At the r²SCAN level, an O atom (bonded to 1 In and 2 Ga; 3.76 Å from the defect) at an O vacancy (charge +2; the missing O was bonded to 4 In; nearest metals In at 2.2 Å, In at 2.5 Å, In at 2.6 Å, In at 2.7 Å and In at 3.1 Å) in amorphous In-Ga-Zn-O (In:Ga:Zn = 3:1:1) (remark: such values missed their lab check; a learned potential made the glass) shows a quadrupole coupling C_Q of ¹⁷O of 5.06 MHz and a field-gradient asymmetry η of 0.35.
According to r²SCAN, an O atom (bonded to 1 In and 2 Ga; 2.83 Å from the defect) at interstitial H (charge +1; as a hydroxyl; nearest metals Ga at 2.2 Å, Ga at 2.5 Å, In at 2.6 Å, Ga at 2.8 Å and Ga at 3.0 Å) in a-InGaO (In:Ga = 1:5) (remark: such values missed their lab check; a learned potential made the glass) has a quadrupole coupling C_Q of ¹⁷O of 5.49 MHz and a field-gradient asymmetry η of 0.41.
According to r²SCAN, an O atom (bonded to 1 In, 1 Ga and 1 Zn; 3.85 Å from the defect) at interstitial H (charge -1; as a hydroxyl; nearest metals Ga at 2.4 Å, Zn at 2.6 Å, In at 3.0 Å, Ga at 3.1 Å and Ga at 3.5 Å) in amorphous In-Ga-Zn-O (In:Ga:Zn = 1:2:1) (remark: such values missed their lab check; a learned potential made the glass; it may ionize in a larger cell; metals trap two of the electrons, and in HSE06 such forms are almost never as stable as charge +1) has a quadrupole coupling C_Q of ¹⁷O of 5.38 MHz and a field-gradient asymmetry η of 0.59.
According to LAK on r2SCAN geometries, an O atom (bonded to 3 In; to 4 In without the defect; 2.63 Å from the defect) at an O vacancy (charge 0; the missing O was bonded to 4 In; nearest metals In at 1.7 Å, In at 2.2 Å, In at 2.4 Å, In at 2.8 Å and In at 3.3 Å) in a-InGaO (In:Ga = 3:1) (remark: such values missed their lab check; a learned potential made the glass; it may ionize in a larger cell) has a quadrupole coupling C_Q of ¹⁷O of -1.94 MHz.
According to HSE06 on r2SCAN geometries, an O atom (bonded to 1 In, 1 Ga and 2 Zn; 2.66 Å from the defect) at an O vacancy holding one H (charge -1; as H on metal; the missing O was bonded to 2 In and 1 Ga; nearest metals In at 1.9 Å, Ga at 1.9 Å, In at 2.4 Å, Zn at 2.6 Å and Zn at 3.3 Å) in amorphous In-Ga-Zn-O (In:Ga:Zn = 2:1:3) (remark: such values missed their lab check; a learned potential made the glass; it may ionize in a larger cell; metals trap two of the electrons, and in HSE06 such forms are almost never as stable as charge +1) has a quadrupole coupling C_Q of ¹⁷O of 2.28 MHz.
At the LAK on r2SCAN geometries level, an O atom (bonded to 2 Ga and 1 Zn; 3.19 Å from the defect) at interstitial H (charge +1; as a hydroxyl; nearest metals Zn at 2.3 Å, Ga at 2.6 Å, Ga at 2.6 Å, Zn at 2.6 Å and Zn at 2.7 Å) in a-GaZnO (Ga:Zn = 1:1) (remark: such values missed their lab check; a learned potential made the glass) shows a quadrupole coupling C_Q of ¹⁷O of 5.85 MHz.
According to LAK on r2SCAN geometries, an O atom (bonded to 3 In and 1 Zn at 1.91 to 2.23 Å) in a-InZnO (In:Zn = 5:1) (non-defective cell, melt-quench realization 6) (remark: such values missed their lab check; a learned potential made the glass; the sign means little, as η is near 1) has a quadrupole coupling C_Q of ¹⁷O of 0.71 MHz.
According to LAK on r2SCAN geometries, an O atom (bonded to 2 Ga and 1 Zn; 2.73 Å from the defect) at interstitial H (charge +1; as a hydroxyl; nearest metals Zn at 2.3 Å, Ga at 2.4 Å, Zn at 2.8 Å, Ga at 3.0 Å and Ga at 3.1 Å) in amorphous Ga-Zn oxide (Ga:Zn = 2:1) (remark: such values missed their lab check; a learned potential made the glass) has a quadrupole coupling C_Q of ¹⁷O of 5.52 MHz.
At the r2SCAN with semicore states level, an O atom (bonded to 3 In and 1 Zn at 1.90 to 2.40 Å) in a-InZnO (In:Zn = 2:1) (non-defective cell, melt-quench realization 7) (remark: such values missed their lab check; a learned potential made the glass) shows a quadrupole coupling C_Q of ¹⁷O of 0.82 MHz.
According to r2SCAN with semicore states, an O atom (bonded to 3 Ga at 1.84 to 1.96 Å) in amorphous In-Ga-Zn-O (In:Ga:Zn = 1:4:1) (non-defective cell, melt-quench realization 5) (remark: such values missed their lab check; a learned potential made the glass) has a quadrupole coupling C_Q of ¹⁷O of 4.81 MHz.
At the r²SCAN level, an O atom (bonded to 3 In; 3.62 Å from the defect) at an O vacancy (charge +2; the missing O was bonded to 2 In and 1 Ga; nearest metals Ga at 2.1 Å, In at 2.3 Å, In at 2.4 Å, In at 3.4 Å and In at 3.6 Å) in a-InGaO (In:Ga = 2:1) (remark: such values missed their lab check; a learned potential made the glass) shows a quadrupole coupling C_Q of ¹⁷O of 5.65 MHz and a field-gradient asymmetry η of 0.59.
At the r²SCAN level, an O atom (bonded to 4 Zn; 3.97 Å from the defect) at an O vacancy (charge 0; the missing O was bonded to 4 Zn; nearest metals Zn at 1.7 Å, Zn at 1.8 Å, Zn at 2.0 Å, Zn at 3.1 Å and Zn at 3.3 Å) in a-GaZnO (Ga:Zn = 1:2) (remark: such values missed their lab check; a learned potential made the glass) shows a quadrupole coupling C_Q of ¹⁷O of -1.94 MHz and a field-gradient asymmetry η of 0.47.